Calculated properties

## SrAuZnSi$_2$ (I$\bar{4}$m2, #119)
SevenNet-l3i5 (machine-learned potential) results
elastic constant C44: 28.41 GPa
Poisson's ratio (Hill average): 0.360
longitudinal speed of sound in a polycrystal: 3.904 km/s
transverse speed of sound in a polycrystal: 1.825 km/s
elastic Debye temperature: 226.9 K

## KSr2RuO5 (Immm), (010) surface, 9.1 Å film
HISS results
remark: not the ground state
net magnetic moment: 0.33 μB/atom

## MoPt$_5$, slab cut parallel to the (010) plane, about 12 Å thick, with Au for the outermost Pt
HSE06 results
work function: 5.13 eV

## TaPt$_7$ (C2/m, #12), neutral tantalum antisite on the platinum site (TaPt) (next to 9 Pt and 3 Ta), 32-atom cell, Ta-rich
MACE-MPA-0 (machine-learned potential) results
formation energy: -1.47 eV

## NaBaAgSnSe$_4$(100) slab (I$\bar{4}$, #82), 3.7 Å film
r2SCAN results
surface energy: 0.29 J/m2

## MgPbSe$_2$ (R3m, #160)
r2SCAN results
computed widest gap near the Fermi level: 0.810 eV
computed gap between filled and empty levels: 0.810 eV

## Ti$_6$Ni$_7$Al$_{16}$ (Fm$\bar{3}$m, #225), iron dopant on a nickel site (FeNi) (site 1 of 2), 1 in 7
OFR2 results
density of states within about 0.4 eV of the Fermi level: 0.483 states/eV per atom

## BiSb$_3$Te$_6$ (P2$_1$/m, #11)
PBEsol results
mean distance from Te to its nearest neighbour: 2.952 Å

## NdScGe (I4/mmm, #139)
PBEsol+SOC results
net magnetic moment: 1.32 μB/atom

## CdZn$_3$S$_2$Se$_2$ (Cm, #8), copper dopant on a cadmium site (CuCd), 1 in 4
GAM results
remark: doubtful: it includes the strain energy of another functional's geometry
substitution energy: 1.64 eV

## 2H-ScCuO$_2$ (P6$_3$/mmc, #194), mercury dopant on a copper site (HgCu), 1 in 8
r2SCAN results
net spin moment of the cell: 1 μB
largest spin moment on one atom: 0.134 μB

## La$_8$PtAu$_2$ (C2/m, #12)
PBEsol results
volume: 28.9 Å³/atom

## V5Mn6Ge (Cmmm), (010) surface, 12.0 Å film
r2SCAN results
remark: doubtful
work function: 4.66 eV

## VOF(001) slab (P4$_1$2$_1$2, #92), 6.1 Å film
HSE12 results
remark: doubtful: this k-mesh is coarse for a metal
ionization energy: 5.94 eV

## CaCuF$_5$ (C2/c, #15), yttrium dopant on a calcium site (YCa), 1 in 4
r2SCAN results
remark: not the ground state
net spin moment of the cell: 7 μB
largest spin moment on one atom: 1.186 μB

## Y$_3$Pd$_2$ (R$\bar{3}$, #148)
SG4 results
density of states within about 0.4 eV of the Fermi level: 1.019 states/eV per atom